Crystal  System  Method  Remark  Defect level E(+2/0) − E_v, hydrostatic strain with ΔV/V₀ = -1.5% [eV]  Defect level E(+2/0) − E_v, hydrostatic strain with ΔV/V₀ = +1.5% [eV]  Defect level E(+2/0) − E_v, (001) biaxial strain of -2% [eV]  Defect level E(+2/0) − E_v, (001) biaxial strain of +2% [eV]  Fermi level above E_V at which the stable charge state changes between +2 and 0, for the lowest-energy defect orientation at -1% strain under uniaxial stress along [100] [eV]  Fermi level above E_V at which the stable charge state changes between +2 and 0, for the lowest-energy defect orientation at +1% strain under uniaxial stress along [100] [eV]
wurtzite AlN  substitutional oxygen on the nitrogen site paired with substitutional oxygen on the nitrogen site, in its lowest form at each charge  hybrid DFT (HSE06)  the pair may not be bound; not checked against measurements  4.326  4.205  4.538  3.950  4.287  4.167